crystal & system & functional & remark & mean Bader charge (added Cl bonded to 1 Si) [e] & mean Cl-Si bond length (added Cl bonded to 1 Si) [Å] \\
\hline
initially bare α-quartz SiO2(0001), closed by siloxane bridges, after replacing 1.4 O per nm² by 2 Cl each & 1.44 nm² cell & r2SCAN+rVV10 & a rebuilt layer, which a real surface needn't reach & -0.77 & 2.018 \\